Computed values

r²SCAN+rVV10, with faces that a learned potential relaxed and DFT didn't gives TbAlGe2O7 in P21/c (face: (0 1 1)) a formation energy of a 5 nm particle, from slabs that a learned potential relaxed and DFT didn't of -2.598 eV per atom.